Simulation summary

r2SCAN meta-GGA predicts that RbGd(SO4)2·H2O [P2_1/c, No. 14] has a net magnetic moment μ of 0.5 Bohr magnetons per atom.